{"formula": "solid Cr(C9H10O)(CO)3 (C9H10O has SMILES CC1COc2ccccc21)", "case": "crystal of discrete molecules packed in C2/c, 8 f.u. in the primitive cell", "xc": "rev-vdW-DF2", "density [g/cm³]": 1.616, "lattice constant along the unique axis [Å]": 7.431}
{"formula": "germanium-doped tetragonal-phase Hf0.75Zr0.25O2 (P42/nmc), doping level 6.25% of cation sites", "case": "fully relaxed, single Hf23Zr7Ge2O64 SQS", "xc": "r²SCAN+rVV10", "remark": "the tetragonal cell is distorted, and is tetragonal only on average", "density [g/cm³]": 9.265}
{"formula": "solid Fe(C9H12Br)2 (C9H12Br has SMILES CC(C)(C)[c-]1ccc(Br)c1)", "case": "molecular crystal, space group P21/c, 4 formula units per primitive cell", "xc": "rev-vdW-DF2", "density [g/cm³]": 1.714, "lattice constant along the unique axis [Å]": 8.841}
{"formula": "structurally amorphous Ru45Mo30N25", "case": "quenched from the melt", "xc": "DFT (PBEsol)", "remark": "a learned potential made the glass", "density [g/cm³]": 10.2}
{"formula": "Ca/Sn co-substituted wurtzite AlN with cation-site fractions of 25% Ca and 25% Sn", "case": "fully relaxed, single Al24Ca12Sn12N48 SQS", "xc": "r²SCAN+rVV10", "density [g/cm³]": 4.268, "effective polar phonon frequency (perpendicular to c) [cm-1]": 508, "effective polar phonon frequency (along c) [cm-1]": 460}
{"formula": "Ba-substituted polar orthorhombic Hf0.75Zr0.25O2 with Ba on 6.25% of cation sites and 3.12% of the O sites vacant to compensate it", "case": "fully relaxed, single Hf23Zr7Ba2O62 SQS", "xc": "r²SCAN+rVV10", "density [g/cm³]": 9.190, "effective polar phonon frequency [cm-1]": 297}
{"formula": "Mo", "sg": "Im-3m, cubic", "case": "randomly placed Zr atoms on Mo sites, 12.0 defects per 100 lattice sites", "xc": "DFT (PBEsol)", "density [g/cm³]": 10.0, "volume change from the perfect crystal with as many sites (uncertain by 0.5 points or more) [%]": 3.6}
{"formula": "Al2La", "sg": "Fd-3m, cubic", "case": "randomly placed Al vacancies, concentration 9% on the aluminum sublattice, 5.9 per 100 sites overall", "xc": "DFT (PBEsol)", "density [g/cm³]": 4.83, "volume change from the perfect crystal with as many sites (uncertain by 0.5 points or more) [%]": -1.2}